Task: estimate the DD-RSH-CAM result for a Ru_Al center in Al7BN8 (Cm, No. 8) (chemically ordered alloy, 4b site, 4 N neighbors, mean bond length 1.90 Å) (remark: less sure for a partly filled d or f shell).
Answer: (+3/+2) level relative to the valence band maximum 0.98 eV, (+3/+2) level's depth below the conduction band minimum 4.92 eV, (+2/+1) level relative to the valence band maximum 1.88 eV, (+2/+1) level's depth below the conduction band minimum 4.01 eV, (+1/0) level relative to the valence band maximum 2.72 eV and (+1/0) level's depth below the conduction band minimum 3.17 eV

Q: What does r2SCAN give for B on Si's site next to interstitial Cu in α-quartz SiO2 (P3221) (net spin 1 μB at charge -1 and 0 μB at charge -2, in a metastable form at charge -2) (remark: one charge is never the lowest (negative U); such values missed their lab check)?
A: The E(q = -1, Req of q = -2) − E(q = -1, Req of q = -1) is 1.35 eV, the Huang–Rhys factor on the q = -1 potential energy surface, starting from the q = -2 structure is 31, the effective harmonic phonon energy of the q = -1 potential energy curve in the -1/-2 configuration coordinate diagram is 35 meV, the E(q = -2, Req of q = -1) − E(q = -2, Req of q = -2) is 1.46 eV, the Huang–Rhys factor on the q = -2 potential energy surface, starting from the q = -1 structure is 31 and the effective harmonic phonon energy of the q = -2 potential energy curve in the -1/-2 configuration coordinate diagram is 40 meV.

Task: estimate the rev-vdW-DF2 result for adsorbed PF3 on Si-terminated Mo5Si3(110) (remark: this method missed its lab check on binding energies).
Answer: harmonic free energy of adsorption at 10 Pa and 200 °C 0.05 eV, harmonic free energy of adsorption at 10 Pa and 300 °C 0.29 eV and harmonic free energy of adsorption at 10 Pa and 400 °C 0.54 eV

Q: What does transition-state theory on HSE06//r²SCAN+rVV10 with r²SCAN+rVV10's prefactor give for an individual sodium atom adsorbed on Si(111) whose outermost atoms are each terminated by one fluorine atom (remark: the same calculation in r2SCAN+rVV10 missed its lab check on barriers; the program warned about an electronic state; may depend on the cell and k-mesh; an idealized termination)?
A: The rate constant k_hop(25 °C) per path, easiest direction is 2.7e+09 s⁻¹, the rate constant k_hop(100 °C) per path, easiest direction is 1.1e+10 s⁻¹, the rate constant k_hop(250 °C) per path, easiest direction is 5.9e+10 s⁻¹ and the rate constant k_hop(400 °C) per path, easiest direction is 1.5e+11 s⁻¹.

Q: What does r2SCAN give for an O atom (bonded to 1 In and 2 Ga; 2.65 Å from the defect) at an O vacancy (charge +2; the missing O was bonded to 1 In, 1 Ga and 1 Zn; nearest metals Zn at 2.3 Å, In at 2.4 Å, Ga at 2.6 Å, In at 3.0 Å and In at 3.2 Å) in amorphous In-Ga-Zn oxide (In:Ga:Zn = 2:3:1) (remark: such values missed their lab check; a learned potential made the glass; includes a lasting rearrangement of the glass; the sign means little, as η is near 1)?
A: The nuclear quadrupole coupling constant C_Q of ¹⁷O is 4.29 MHz and the asymmetry parameter of the nuclear quadrupole interaction is 0.91.

Q: What does r2SCAN give for an O atom (bonded to 3 In and 1 Zn; to 3 In without the defect; 2.57 Å from the defect) at an O vacancy with one H 2.6 Å away (charge -1; as H on metal; the missing O was bonded to 1 In, 1 Ga and 2 Zn; the metals nearest to the vacant site are Ga at 1.6 Å, In at 1.7 Å, Zn at 2.2 Å, Zn at 2.3 Å and Zn at 3.6 Å) in amorphous In-Ga-Zn oxide (In:Ga:Zn = 2:1:1) (remark: such values missed their lab check; a learned potential made the glass; metals trap two of the electrons, and in HSE06 such forms are almost never as stable as charge +1)?
A: The nuclear quadrupole coupling constant C_Q of ¹⁷O is 4.03 MHz and the asymmetry parameter of the nuclear quadrupole interaction is 0.82.

Q: What does r²SCAN+rVV10 give for one H2O molecule in amorphous-phase Na2Si2O5 (at one cell's bottleneck, in a ring of 4 Na, 2 Si and 6 O atoms, centred 1.94 Å from the nearest atom of the undisturbed glass, closest contact H to O 1.48 Å, at the transition state) (remark: a learned potential made the glass; bonds of the glass change; for the intact gas, which may also react with the glass; one of the path's saddles is unconfirmed, so the barrier may be too low; a lower path may be missing)?
A: The harmonic vibrational frequency of the guest's 7th highest mode with the glass atoms frozen is 380 cm-1 and the harmonic vibrational frequency of the guest's 8th highest mode with the glass atoms frozen is 340 cm-1.

Task: estimate the result of a mean-field microkinetic model on r²SCAN+rVV10//rev-vdW-DF2 (worse than guessing on published processes) for thermal ALD of Ni on Ni(111) from Ni(iPr-dad)2, then CH3CH2I, then H2 (doses: 10 Pa for 2 s then 100 Pa for 10 s then 100 Pa for 10 s, with 5 s purges, iPr-dad: 1,4-diisopropyl-1,4-diazabutadiene) (remark: this model missed its lab check; the model has no sink for the precursor's carbon, so any that stays limits growth; self-limited growth, with solid C favoured).
Answer: net areal density of Ni atoms added per cycle at 200 °C 0.20 atoms/nm²